Simulation summary

[r²SCAN] manganese iron phosphide (MnFeP₂) (Pmn2₁) (remark: the magnetic order is undecided): net spin moment = 0.26 μB per atom